With MACE-MPA-0 (machine-learned potential), we obtain for a neutral Se vacancy defect (VSe) in LuTlSe$_2$ (R$\bar{3}$m, #166) (28 atoms per supercell, pure elements as reference) an E$_f$ of 3.30 eV. Calculations on a neutral P vacancy in In4PAsSb2 (R3m) (32-atom cell, from the pure elements) with r²SCAN (remark: doubtful: it includes the strain energy of another functional's geometry) yield an E$_f$ of 2.03 eV.